Simulation summary

La2C2N4BrCl in P-1, SL with (m, n) = (2, 2); PBE0@PBE; calculated E_gap: 6.07 eV
SrH2S2, ultrathin sheet; HSE06+D3; calculated E_gap: 4.92 eV
LaPtCu2 in R3m; PBEsol; calculated E_gap: 0.00 eV
CoRuCuAl2 in P4mm, SL with (m, n) = (1, 1); r2SCAN+rVV10; calculated E_gap: 0.00 eV
B4 MgS; HISS; calculated E_gap: 5.13 eV
Zn2Hg4TeSSe4 in Cm, SL with (m, n) = (2, 2); PBEsol; calculated E_gap: 0.00 eV
Nb2SnSiAs2 in P2_1/m, SL with (m, n) = (2, 2); PBEsol; calculated E_gap: 0.00 eV
HfZrNi2Ge4 in P4mm; HSE12; calculated E_gap: 0.00 eV
Hf2OsIn3 in P6_3/mmc; r2SCAN+SOC; calculated E_gap: 0.00 eV
AgGaS2 in P-4m2; HSE06; calculated E_gap: 1.78 eV [experiment: AgGaS2 (I-42d): band gap 2.73 eV (direct)]
NbTe2 in P-6m2; HSEsol; calculated E_gap: 0.00 eV [experiment: NbTe2 (phase not stated): band gap 0 eV (metallic, no gap)]
TaNb2WGa2 in P4mm, 1 + 1 superlattice; r2SCAN; calculated E_gap: 0.00 eV
Zr2Nb2AlGa in P4/nmm, SL with (m, n) = (2, 2); PBEsol; calculated E_gap: 0.00 eV
GeSeS in Pc, SL with (m, n) = (1, 1); LDA; calculated E_gap: 1.63 eV
Pd2B in Pnnm; mBEEF; calculated E_gap: 0.00 eV
CoPdMn2 in R-3m; HSE06; calculated E_gap: 0.00 eV